Calculated properties

TASK gives Sc3CoPt2 (P4/mmm) a net magnetic moment μ of 0.1 μB per atom.
HISS+SOC predicts that InGaAl4P2As4 (Cm) has an average volume per atom of 23 Å³ per atom.
PBEsol gives NbPtCu4 (F-43m) an average volume per atom of 13 Å³ per atom.
PET-OMAD-S (machine-learned potential) gives Al5Sn (Cmmm) a lowest Γ-point phonon frequency excluding acoustic modes (imaginary reported as negative) of 37.29 cm⁻¹.
PBEsol predicts that CdGa4Sb4Te (R3m) has a formation energy per atom of -0.2 eV/atom.
r2SCAN+D3(BJ) predicts that Ti2VC (P63/mmc) has a calculated band gap of 0.0 eV.
HSE06 predicts that PbGaAlTe4 (P4/nbm) (remark: without LO-TO splitting) has a maximum zone-center phonon frequency (no LO-TO splitting) of 340 cm⁻¹.
HSE06 predicts that NaPrSe2 (R-3m) has a calculated band gap of 0.0 eV.
SevenNet-l3i5 (machine-learned potential) gives CaLaNi2Si4 (Amm2) (+3% (100) biaxial strain, out-of-plane dimension fixed) (remark: without LO-TO splitting) a maximum zone-center phonon frequency (no LO-TO splitting) of 357 cm⁻¹.
PET-MAD-S 1.6+D3(BJ) (machine-learned potential) predicts that ordered AlP0.25As0.75 (P-4m2) ((001) biaxial strain, ε = +1%) has an average lattice thermal conductivity at room temperature of 57.87 W/m·K, a lattice thermal conductivity perpendicular to the c axis at room temperature of 63.90 W/m·K, a κL,c(300 K) of 45.81 W/m·K and an average lattice thermal conductivity of the isotopically pure crystal at room temperature of 57.87 W/m·K.
PBEsol gives Hf3ZrC2S2 (P3m1) a formation energy per atom of -1.5 eV/atom.
PBEsol predicts that Rh10SnPb (C2/m) (+2% uniaxial strain along [100]) (remark: without LO-TO splitting) has a maximum zone-center phonon frequency (no LO-TO splitting) of 228 cm⁻¹.